First-principles data

Formula; Space group; Method; Remark; ΔHf [eV per atom]
NbFe4Pd; F-43m; OFR2; -; -0.12
TiIrCu2; P4/mmm; PET-OMat-S (machine-learned potential); -; -0.32
Sn2TaS3Te3; P3m1; r2SCAN-L; doubtful: it includes the strain energy of another functional's geometry; -0.37
Sr6SnGeNF; F-43m; SG4; -; -1.11
TaNbNi; Fmmm; PBEsol; -; -0.22
Ti2WCu6; P6/mmm; r2SCAN; -; 0.01
Cd3Zn2Al; Cmmm; PBEsol+D3(BJ); doubtful: it includes the strain energy of another functional's geometry; 0.17
GaAl4PN4; P1; r2SCAN; -; -1.12